Computed values

We ran PBEsol+U on a neutral missing Mn atom in MnB2GeO6 (R-3, no. 148) (40-atom cell) and found that its net spin moment of the cell is 13 μB and its largest spin moment on one atom is 4.298 μB.
We ran hybrid DFT (HSE06) on the (110) surface plane of intermetallic Rh3CoGa4 (P4/mmm, no. 123) (10.5 Å film) and found that its calculated band gap is 0.0 eV.
We ran DFT (r2SCAN) on a neutral Fe vacancy in FeMoO4 (F-43m) (24-atom cell) and found that its mean outward shift of the defect site's first shell of neighbours is 0.129 Å and its largest shift of a host atom is 0.129 Å.
Measurements on La2O3 (C-form, Ia-3) find an optical gap of 5.6 eV (film, onset of strong absorption, UV absorption edge). When a neutral missing La atom (site 2 of 2) in bixbyite La2O3 (40-atom cell) is calculated with DFT (r2SCAN), the calculated widest gap near the Fermi level is 4.037 eV and the calculated gap between filled and empty levels is 0.000 eV.
We ran AM05 on the (10-10) surface plane of intermetallic Mg3Y3CuZn2 (P-62m, no. 189) (6.4 Å film) (remark: doubtful: it includes the strain energy of another functional's geometry) and found that its surface energy is 1.5 J/m².
When the (001) surface plane of tantalum tungsten oxide (Ta2WO6) (P42/mnm, no. 136) (16.9 Å film) is calculated with DFT (r2SCAN), the work function is 3.7 eV.
When a Cl-for-Te substitution (8-fold site) in yttrium gold telluride (Y7Au2Te2) (Imm2, no. 44) (1 in 6) is calculated with DFT (r2SCAN), the lattice constant a is 4.041 Å, the lattice constant b is 15.60 Å, the lattice constant c is 9.779 Å, the mean distance from the doped site to its 8 nearest neighbours is 3.233 Å and the change in volume per atom is -0.676 %.
When a P-for-S substitution (site 4 of 8) in tantalum niobium tungsten sulfide (Ta2NbWS8) (P3m1, no. 156) (1 in 32) is calculated with GAM (remark: doubtful: the cells may differ in a second way, such as a distortion that only some of them made, so their differences needn't come from the stated change), the density of states within about 0.4 eV of the Fermi level is 0.495 states/eV per atom.
We ran PET-OMat-S (machine-learned potential) on a neutral Mg vacancy in MgAu5Cu4 (P4/mmm) (40-atom cell, from the pure elements) and found that its formation energy is 1.8 eV.
When Co3Ni2O8 (C2/m) is calculated with DFT-PBEsol, the bulk modulus is 172 GPa.
When a Sn-for-S substitution (site 2 of 3) in Cu2C3S3 (P-1, no. 2) (1 in 12) is calculated with DFT (r2SCAN), the substitution energy is 1.5 eV.
When an In-for-Sn substitution in intermetallic PdNi2Sn (P4/mmm, no. 123) (12.5% In) is calculated with DFT (r2SCAN), the lattice constant a is 3.850 Å, the lattice constant c is 3.712 Å, the mean distance from the doped site to its 12 nearest neighbours is 2.702 Å and the change in volume per atom is 0.022 %.
When a Ge substitutional in body-centered cubic Au (1 in 32) is calculated with optPBE-vdW, the density of states within about 0.4 eV of the Fermi level is 0.304 states/eV per atom.
We ran hybrid DFT (HSE06) on a neutral missing Nb atom in intermetallic NbCr4Ga (F-43m, no. 216) (24-atom cell) and found that its density of states within about 0.4 eV of the Fermi level is 0.529 states/eV per atom.
We ran hybrid DFT (HSE06) on a C-for-Se substitution in palladium selenide (PdSe2) (Pa-3, no. 205) (1 in 16) and found that its density of states within about 0.4 eV of the Fermi level is 0.422 states/eV per atom.
When a (100) film of intermetallic SrPtAuSn2 (about 9 Å thick (on the ordered crystal's own axes), with Ge for the outermost Sn) is calculated with WC, the work function is 3.7 eV.
As measured, DyRh2Si2 (I4/mmm) has an ordered moment of 9.9 μB (for Dy, neutron diffraction). When dysprosium rhodium silicide (DyRh2Si2) (I4/mmm, no. 139) is calculated with DFT-PBEsol, the density of states within about 0.4 eV of the Fermi level is 1.229 states/eV per atom, the spin polarisation near the Fermi level is -65.94 % and the largest spin moment on one atom is 4.648 μB.
In experiments on CaCO3 (R-3c), the surface energy is 0.23 J/m² (single crystal, solid-vapour). We ran hybrid DFT (HSE06) on the (001) surface of CaCO3-IIIb (P-1) (12.4 Å film) (remark: doubtful: it includes the strain energy of another functional's geometry) and found that its surface energy is 0.4 J/m².
When Nb5VW4 (P4/mmm) is calculated with vdW-DF3-opt1, the density of states within about 0.2 eV of the Fermi level is 0.857 states/eV per atom.
When neutral Pd on the In site in intermetallic Mg3Rh2PdIn3 (P-62m, no. 189) (27-atom cell, from the pure elements) is calculated with DFT-PBEsol, the formation energy is 0.2 eV.
We ran SevenNet-l3i5 (machine-learned potential) on the (001) surface plane of zinc titanium oxide (ZnTiO3) (P-1, no. 2) (10.0 Å film) and found that its surface energy is 0.5 J/m².
When intermetallic NiAu2 (I4/mmm, no. 139) is calculated with PBEsol+DMFT, the largest lasting moment of a d shell in the paramagnet is 0.400 μB and the largest instantaneous moment of a d shell is 1.008 μB.
When the (110) surface plane of intermetallic Zr5Ru4Ni (P4/mmm, no. 123) (4.5 Å film) is calculated with DFT (r2SCAN), the work function is 3.9 eV.
When Ge2ZnO2BrCl (P-1) is calculated with hybrid DFT (HSE06), the calculated band gap is 3.4 eV.